Computed values

LAK run on Y₂SeSTe (space group Imm2, no. 44) (remark: doubtful: it includes the strain energy of another functional's geometry) finished: alloy formation enthalpy from the Immm parent compounds Y₂Se₂Te and Y₂S₂Te = 13.30 meV per atom
LAK run on Y₄Se₃STe₂ (space group C2, no. 5) (remark: doubtful: it includes the strain energy of another functional's geometry) finished: alloy formation enthalpy from the Immm parent compounds Y₂Se₂Te and Y₂S₂Te = 4.591 meV per atom